DFT results

With r2SCAN+rVV10, we obtain for a surface Si atom (bonded to F and 3 O, and to N of the adsorbate; 1.2 Å below the adsorbate-free surface's top heavy atom) beside intact adsorbed SiMe2(NMe2)2 on α-cristobalite-type SiO2(101) with a surface fluorine concentration of 4.9 × 10¹⁸ atoms m⁻² (coverage 0.61 per nm²) a length of the Si–F bond of 1.63 Å, a d_min(Si–O) of 1.65 Å, a longest Si–O bond of 1.71 Å and a surface–adsorbate Si–N bond length of 2.04 Å.